MgSeO (space group P2_13, No. 198) / GGA-PBEsol (remark: doubtful: two programs disagree under PBEsol) / formation energy referenced to the Pa-3 phases of MgO2 and MgSe2 -16.77 meV/atom